{"compound": "amorphous InGaZnO4 with a low mass density of 4.75 g cm⁻³", "system": "In atom (bonded to 5 O and 1 H; to 6 O without the defect; 2.12 Å from the defect) at an O vacancy holding two H (charge +2; as one H on metal and a hydroxyl; the missing O was bonded to 2 In, 1 Ga and 1 Zn; nearest metals Ga at 1.9 Å, In at 2.2 Å, In at 2.6 Å, Zn at 2.6 Å and Zn at 3.5 Å)", "method": "HSE06 on r2SCAN geometries", "remark": "such values missed their lab check, which had only other elements; a learned potential made the glass", "QCC C_Q for In-115 [MHz]": 355}